At the r²SCAN+rVV10 level, Mg2CaSb2 [P-3m1] shows a phonon cutoff frequency of 293 cm^-1, a maximum ω_LO(Γ) of 265 cm^-1, an average phonon frequency of 159 cm^-1, an equivalent Debye temperature for the first phonon frequency moment of 306 K, a largest phonon DOS gap of 7 cm^-1 and a ZPVE of 29.6 meV per atom.
At the r²SCAN+rVV10 level, NaCHN4·H2O [Pmma] shows a phonon cutoff frequency of 3452 cm^-1 and a maximum ω_LO(Γ) of 3451 cm^-1.
According to DFT (r2SCAN), LuP3O9 [Cc] has a phonon cutoff frequency of 1332 cm^-1, a maximum ω_LO(Γ) of 1332 cm^-1, an average phonon frequency of 524 cm^-1, an equivalent Debye temperature for the first phonon frequency moment of 1005 K, a largest phonon DOS gap of 156 cm^-1 and a ZPVE of 97.4 meV per atom.
At the DFT (r2SCAN) level, BaSiB2O6 [R-3] shows a phonon cutoff frequency of 1413 cm^-1, a maximum ω_LO(Γ) of 1413 cm^-1, an average phonon frequency of 566 cm^-1, an equivalent Debye temperature for the first phonon frequency moment of 1086 K, a largest phonon DOS gap of 183 cm^-1 and a ZPVE of 105.3 meV per atom.
At the DFT (r2SCAN) level, hexagonal Ga2S3 [P61] shows a phonon cutoff frequency of 427 cm^-1, a maximum ω_LO(Γ) of 427 cm^-1, an average phonon frequency of 229 cm^-1, an equivalent Debye temperature for the first phonon frequency moment of 439 K, a largest phonon DOS gap of 52 cm^-1 and a ZPVE of 42.6 meV per atom. In the lab, Ga2S3 (γ, F-43m) shows a zone-centre LO phonon of 10.8 THz, or 360 cm⁻¹ (298 K, infrared reflectivity).
At the DFT (r2SCAN) level, Dy2SrO4 [Pnma] shows a phonon cutoff frequency of 625 cm^-1, a maximum ω_LO(Γ) of 625 cm^-1, an average phonon frequency of 277 cm^-1, an equivalent Debye temperature for the first phonon frequency moment of 531 K, a largest phonon DOS gap of 38 cm^-1 and a ZPVE of 51.5 meV per atom.
According to DFT (r2SCAN), NaAuS2O8 [P21/c] has a phonon cutoff frequency of 1364 cm^-1, an average phonon frequency of 478 cm^-1, an equivalent Debye temperature for the first phonon frequency moment of 917 K, a largest phonon DOS gap of 168 cm^-1, a ZPVE of 88.9 meV per atom and a constant-volume specific heat (Cv, 298 K) of 0.481 kJ/(kg K).
According to DFT (r2SCAN), Ca4YO10B3 [Cm] has a phonon cutoff frequency of 1369 cm^-1, a maximum ω_LO(Γ) of 1363 cm^-1, an average phonon frequency of 467 cm^-1, an equivalent Debye temperature for the first phonon frequency moment of 895 K, a largest phonon DOS gap of 279 cm^-1 and a ZPVE of 86.8 meV per atom.
At the DFT (r2SCAN) level, Ag3Sn2Si3P6 [I-43m] shows a phonon cutoff frequency of 482 cm^-1, a maximum ω_LO(Γ) of 479 cm^-1, an average phonon frequency of 236 cm^-1, an equivalent Debye temperature for the first phonon frequency moment of 453 K, a largest phonon DOS gap of 81 cm^-1 and a ZPVE of 43.9 meV per atom.
According to DFT (r2SCAN), zircon-type VLaO4 has a phonon cutoff frequency of 942 cm^-1, a maximum ω_LO(Γ) of 942 cm^-1, an average phonon frequency of 368 cm^-1, an equivalent Debye temperature for the first phonon frequency moment of 705 K, a largest phonon DOS gap of 263 cm^-1 and a ZPVE of 68.4 meV per atom.
At the DFT (r2SCAN) level, Ir7Mg4As6 [Im-3m] shows a phonon cutoff frequency of 297 cm^-1, an average phonon frequency of 167 cm^-1, an equivalent Debye temperature for the first phonon frequency moment of 320 K, a largest phonon DOS gap of 0 cm^-1, a ZPVE of 31.0 meV per atom and a constant-volume specific heat (Cv, 298 K) of 0.211 kJ/(kg K).
At the r²SCAN+U level, cubic Mn7SrO12 (remark: may be too low, without LO-TO splitting) shows a phonon cutoff frequency of 584 cm^-1.